Calculations on RhAg4 (I4/m) (-2.4% uniaxial strain along [001]) with r²SCAN yield an atomic volume of 16 A^3/atom.
With r²SCAN+D3(BJ)+SOC, we obtain for Nb2CdCl6 (No. 12) an E_f of -1.4 eV per atom.
Calculations on Sr2SnO2SeS (No. 8) with r²SCAN yield an atomic volume of 21 A^3/atom.
Calculations on TaNbAsP (Pmm2) (-3% biaxial strain in the (001) plane, other dimensions held) with LDA yield a density of electronic states g(E) within roughly 0.2 eV on either side of the Fermi level of 0.123 states/eV per atom.